Simulation summary

When H atom adsorbed on Mo(321) at a Br precoverage of 7.2 nm⁻² (1.11 nm² cell) is calculated with rev-vdW-DF2, the closest H(ads)–Mo(surf) contact is 1.94 Å.
We ran rev-vdW-DF2 on atomic H adsorbed on Si-terminated tetragonal MoSi2(112) precovered with 3.6 (Cp) per nm² (1.65 nm² cell) (remark: the search may have missed a lower arrangement of the layer) and found that its closest H(ads)–Mo(surf) contact is 1.75 Å.